{"formula": "β-Ga2O3", "case": "Ca_Ga–Fe_Ga, charge +1, spin 3/2, on the Ga site with 6 O at a mean 2.00 Å and the Ga site with 6 O at a mean 2.00 Å, about C1 symmetry, nucleus: O with 1 Fe at 1.83 Å and 2 Ga at 1.90 to 2.02 Å, 1.83 Å from the atom with the most spin", "xc": "HSE06", "remark": "the ground state is unsure", "p contribution to the site's PAW-sphere spin magnetisation [electrons]": 0.018}